Simulation summary

| Compound | Symmetry | Theory | Remark | Enthalpy of formation [eV per atom] | lab value |
|---|---|---|---|---|---|
| cubic MnSi | Pm-3m | optB88-vdW | - | -0.2 | MnSi (P213): formation enthalpy = -60.2 kJ/mol |
| hexagonal Y2Ni2Te | P-6m2 | optPBE-vdW | - | -0.8 | - |
| CsNa2SbSe2S2 | Fmm2 | PET-OMat-S (machine-learned potential) | - | -0.8 | - |
| rhombohedral ZnGa4P4S | R3m | LDA | doubtful: it includes the strain energy of another functional's geometry | -0.5 | - |
| orthorhombic ZrRhPdAg | Pmmm | optPBE-vdW | - | -0.6 | - |
| monoclinic ZrTeS4 | P2/m | HSE06+D3(BJ) | - | -0.9 | - |
| orthorhombic In3SbP2As2 | Amm2 | HSE06 | - | -0.1 | - |
| trigonal As5P3 | P3m1 | r2SCAN+D3(BJ) | - | 0.1 | - |
| Au4AgIn | C2/m | PBEsol | - | -0.1 | - |
| monoclinic TaNbCTe2 | C2/m | HSE06+D3(BJ) | - | -0.6 | - |
| Na2ZnSnCl6 | R3 | PET-MAD-S 1.6 (machine-learned potential) | - | -1.6 | - |
| tetragonal Pb2C | I-4m2 | optB86b-vdW | - | 1.1 | - |
| trigonal ZrGe2O6 | P-31m | r2SCAN+D3(BJ)-ATM | - | -2.5 | - |
| cubic VRhGe | F-43m | RPA@r2SCAN | - | -0.4 | - |
| hexagonal Zr6GaSi | P-6m2 | PBEsol | - | -0.4 | - |
| Sr2YAgF8 | I4/mmm | r2SCAN | - | -3.8 | - |